Task: estimate the r²SCAN-L result for monoclinic Ag5Cd in C2/m.
Answer: average DOS within approximately ±0.4 eV of the Fermi level 0.278 states/eV per atom